{"compound": "ZrCr2Pd9", "space_group": "I4/mmm", "method": "PBE", "E_f [eV/atom]": -0.3}
{"compound": "Mg2TiGeO6", "space_group": "R3", "method": "SevenNet-0 (machine-learned potential)", "E_f [eV/atom]": -2.6}
{"compound": "TaNb5N6", "space_group": "C2/m", "method": "PBEsol", "E_f [eV/atom]": -1.2}
{"compound": "B19 PtTi", "space_group": "Pmma, orthorhombic", "method": "LAK", "remark": "doubtful: it includes the strain energy of another functional's geometry", "E_f [eV/atom]": -1.0}
{"compound": "ScAlO3", "space_group": "I4/mcm", "method": "MACE-MPA-0+D3(BJ) (machine-learned potential)", "E_f [eV/atom]": -3.3}
{"compound": "orthorhombic Ag-Cu-In compound Ag3CuIn8", "space_group": "C222, orthorhombic", "method": "MACE-MPA-0 (machine-learned potential)", "E_f [eV/atom]": 0.0}
{"compound": "Ca2AuAlO4", "space_group": "P4/mmm", "method": "PBE", "E_f [eV/atom]": -1.9}
{"compound": "orthorhombic Br5IPbSnTl2", "space_group": "Pmmm, orthorhombic", "method": "PBEsol", "E_f [eV/atom]": -0.8}